DFT results

With r2SCAN+rVV10, we obtain for Fm-3m Li2S(111) on R-3c Al2O3(0001) a W_sep of 1.48 J/m², a shortest interatomic distance across the interface of 1.89 angstrom and an interfacial dipole energy of -0.653 eV.

With r2SCAN+rVV10, we obtain for Immm K2PtS2(011) on Fd-3m Ge(111), fit 3 a W_sep of 0.561 J/m², a shortest interatomic distance across the interface of 2.54 angstrom and an interfacial dipole energy of -2.91 eV.

With r2SCAN+rVV10, we obtain for the Al(110) (Fm-3m)/CaAg(010) (Cmcm) interface a W_sep of 1.80 J/m², a shortest interatomic distance across the interface of 2.69 angstrom and a contact potential difference of 1.52 eV.

With r2SCAN+rVV10, we obtain for the LaNbO4(22-1) (C2/c)/In2Ge2O7(110) (C2/m) interface a W_sep of 1.48 J/m², a shortest interatomic distance across the interface of 2.08 angstrom and an interfacial dipole energy of -0.425 eV.

Calculations on the LaScO3(100) (Pnma)/CuGaSe2(110) (I-42d) interface with r2SCAN+rVV10 yield a W_sep of 1.12 J/m², a shortest interatomic distance across the interface of 1.88 angstrom and an interfacial dipole energy of -1.20 eV.

Calculations on the CaSnO3(10-14) (R-3)/K3OI(100) (Pm-3m) interface with r2SCAN+rVV10 yield a W_sep of 1.15 J/m², a shortest interatomic distance across the interface of 2.00 angstrom and an interfacial dipole energy of 3.04 eV.

With r2SCAN+rVV10, we obtain for the TlF(001) (Pbcm)/MoTe2(0001) (P6_3/mmc) interface a W_sep of 0.317 J/m², a shortest interatomic distance across the interface of 3.56 angstrom and an interfacial dipole energy of -0.0209 eV.

Calculations on the Ag(110) (Fm-3m)/Na2S(110) (Fm-3m) interface, lattice match 3 with r2SCAN+rVV10 (remark: this method failed a lab check: work of separation) yield a W_sep of 0.738 J/m².